Simulation summary

* ligand redistribution WOCl4(g) + Ga(CH3)3(g) → WO(CH3)Cl3(g) + Ga(CH3)2Cl(g): PW6B95-D3(BJ) on a saddle from the learned potential OrbMol-v2 (remark: not checked against measurements; DFT didn't confirm this saddle) TS electronic energy relative to the isolated reactants (singlet surface, step 1 of 2) -21.2 kJ/mol
* ligand redistribution NbI5(g) + Al(C2H5)3(g) → Nb(C2H5)I4(g) + Al(C2H5)2I(g): ωB97M-V on a saddle from the learned potential OrbMol-v2 (remark: not checked against measurements; DFT didn't confirm this saddle) TS electronic energy relative to the isolated reactants (singlet surface, step 2 of 2) -68.6 kJ/mol
* gas-phase oxidative addition of Si2H6 to MoI4 to form Mo(SiH3)2I4: PBE0-D3(BJ) on a saddle from the learned potential OrbMol-v2 (remark: not checked against measurements; DFT didn't confirm this saddle) TS electronic energy relative to the isolated reactants (singlet surface, step 2 of 2) 76.4 kJ/mol
* ligand redistribution CuI(g) + TiCl4(g) → CuCl(g) + TiCl3I(g): PBE0-D3(BJ) on a saddle from the learned potential OrbMol-v2 (remark: not checked against measurements; DFT didn't confirm this saddle) TS electronic energy relative to the isolated reactants (singlet surface, step 1 of 2) -58.6 kJ/mol
* gas-phase oxidative addition of Cl2 to Pt(CH3)2(CO) to form Pt(CH3)2Cl2(CO): ωB97M-V on a saddle from the learned potential OrbMol-v2 (remark: not checked against measurements; DFT didn't confirm this saddle) saddle-point electronic energy on the singlet PES relative to the reactant asymptote 22.4 kJ/mol
* the gas-phase protolysis RhHCl2 + H2 → RhH2Cl + HCl: r2SCAN-D4 on a saddle from the learned potential OrbMol-v2 (remark: not checked against measurements; DFT didn't confirm this saddle) triplet-path TS energy relative to the isolated reactants (electronic, no ZPE) 64.5 kJ/mol